Q: What does rev-vdW-DF2 give for ReS4Sn in No. 10?
A: The formation energy is -0.4 eV per atom.

Task: estimate the PBE result for GeO8Zr3 in No. 121 (-0.5% uniaxial strain parallel to [100]).
Answer: lattice constant c 10.57 Å, density 5.886 g/cm³, mean distance to the nearest neighbour 1.960 Å, shortest distance from Zr to its first shell of neighbours 2.049 Å and longest distance from Zr to its first shell of neighbours 2.227 Å
Experimentally, unstrained GeO8Zr3 (I-42m) has a = 5.005, c = 10.55 Å (neutron diffraction).

Task: estimate the PBE result for CoGePtSi in No. 4.
Answer: theoretical band gap 0.0 eV

Task: estimate the LDA result for C4NbTa2V in No. 25 ([100] axis strained by -2.25%, remaining dimensions unchanged).
Answer: energy relative to the unstrained cell 10.87 meV/atom and uniaxial stress, positive in tension -14.96 GPa

Q: What does r²SCAN give for Au2CuSn3 in No. 12 ((100) plane strained biaxially by -2.4%)?
A: The density of states within about 0.4 eV of the Fermi level is 0.347 states/eV per atom, the energy relative to the unstrained cell is 11.54 meV/atom and the mean in-plane stress, positive in tension is -3.568 GPa.

Task: estimate the PBE result for CGe5Si2 in No. 156.
Answer: density of states within about 0.2 eV of the Fermi level 0.085 states/eV per atom

Task: estimate the PBE result for Ti2CdSi in Pmmm (+1.8% shear strain between [010] and [100]).
Answer: density of states within about 0.2 eV of the Fermi level 0.902 states/eV per atom, mean Fermi velocity 2.424 10⁵ m/s, energy relative to the unstrained cell 1.268 meV/atom and shear stress 1.337 GPa

Q: What does r²SCAN give for a sheet of C (-1.6% biaxial strain in its plane)?
A: The lowest optical phonon at the zone centre (negative if imaginary) is 884.7 cm⁻¹.

Q: What does PBEsol give for C5HfN8 in No. 82?
A: The volume is 9 Å³ per atom.

Task: estimate the PBEsol result for cubic boron antimonide.
Answer: static dielectric constant 12

Task: estimate the rev-vdW-DF2 result for B6N5P in No. 187.
Answer: lowest optical phonon at the zone centre (negative if imaginary) -580.1 cm⁻¹

Task: estimate the r²SCAN result for TaW2 in Fmmm (+0.75% biaxial strain in the (001) plane).
Answer: density of states within about 0.2 eV of the Fermi level 0.443 states/eV per atom, mean Fermi velocity 7.526 10⁵ m/s, energy relative to the unstrained cell 2.394 meV/atom and mean in-plane stress, positive in tension 2.990 GPa